PET-OMat-S (machine-learned potential) run on ZnCa₂NAs (P2₁/m, #11) finished: lowest optical phonon at the zone centre (negative if imaginary) = 69.32 cm⁻¹, mean lattice thermal conductivity at 300 K = 3.041 W/(m K), mean lattice thermal conductivity at 300 K with a single isotope of each element = 3.067 W/(m K)